Calculated properties

| Crystal | Case | Theory | Remark | +5/+4 trap level above the valence band edge of amorphous InGaZnO4 [eV] |
|---|---|---|---|---|
| N_O near the a-SiO2/a-InGaZnO4 interface | 1.3 Å into the amorphous InGaZnO4 from interface 1 | DFT-r2SCAN | one site in one model; one charge is only metastable; the glass itself may hold the carrier; includes a wider rearrangement of the stack; an unsure charge correction; the same calculation in HSE06 missed its lab check | 1.96 |